First-principles data

PET-MAD-S 1.6 (machine-learned potential) run on AgHS(110) surface (Ama2), 6.5 Å thick film finished: surface energy σ = 0.16 J/m^2
LMBJ run on In2Al10P4Bi3As5 (P1) finished: calculated band gap = 1.39 eV
r2SCAN+SOC run on Zr5TaSb2 (C2/c) finished: density of states within about 0.4 eV of the Fermi energy = 0.761 states/eV per atom
PBEsol run on ScNi(110) surface (Pm-3m), 13.3 Å thick film finished: work function φ = 3.60 eV